First-principles data

BaPdZnAl (space group R3m), neutral Pd-on-Al antisite, 32-atom cell, from the pure elements by GGA-PBEsol => defect formation energy 0.03 eV